DFT results

Bi$_{2}$Te$_{3}$ (#166), two-dimensional structure, 1L
functional: r2SCAN+D4
cleavage energy: 0.2 J/m2